Calculations on ZnCr₂Se₂S₂ (No. 216) with HSE06 yield a calculated VBM–CBM gap of 1.93 eV.
Calculations on C₆H₁₆Cl₂N₄O₁₀ (No. 14) with HSE06 yield a calculated VBM–CBM gap of 5.34 eV.